| crystal | symmetry | method | result |
|---|---|---|---|
| Ca$_{3}$Ni$_{2}$Ge$_{4}$ | C2/m | DFT-r2SCAN | mean interband ε2 from 800 to 2500 nm 20 |
| C$_{10}$H$_{18}$N$_{2}$O$_{8}$Zn | P2$_{1}$/c | r²SCAN+rVV10 | elastic constant (C44) 9.3 GPa; elastic constant (C55) 12.7 GPa; elastic constant (C66) 8.9 GPa; elastic constant (C15) -2.3 GPa; elastic constant (C25) -2.5 GPa; elastic constant (C35) -12.1 GPa |
| YNbSn | P4/nmm | DFT-r2SCAN | volume 24.0 Å³ per atom |
| Cs$_{3}$OBr | P6$_{3}$/mmc | r²SCAN+rVV10 | electron effective mass 0.38 electron masses |
| Hf$_{5}$Zr$_{5}$Sn$_{6}$ | Amm2 | DFT-r2SCAN | elastic constant (C11) 233 GPa; elastic constant (C12) 45.9 GPa; elastic constant (C13) 46.3 GPa; elastic constant (C22) 207 GPa; elastic constant (C23) 108 GPa; elastic constant (C33) 207 GPa |
| Ag$_{2}$CuInS$_{4}$ | I$\bar{4}$ | DFT-r2SCAN | elastic constant (C16) -1.1 GPa |
| La$_{2}$Y$_{2}$CBi$_{2}$ | I4/mmm | r²SCAN+rVV10 | shear modulus 30.2 GPa; Young's modulus 78.5 GPa; Poisson ratio 0.30; density 7.41 g/cm³; hydrostatic bulk modulus 66.0 GPa; universal anisotropy index 2.2 |
| Na$_{2}$BeSnCl$_{6}$ | R3 | r²SCAN+rVV10 shifted to the HSE06 gap | onset of direct absorption at 1 per μm 4.96 eV; theoretical onset above band gap 0.05 eV; onset of direct absorption at 10 per μm 5.00 eV; direct absorption at 589 nm 0.00 per μm; efficiency of an ideal solar cell 0.5 μm thick by direct absorption 0.0 % |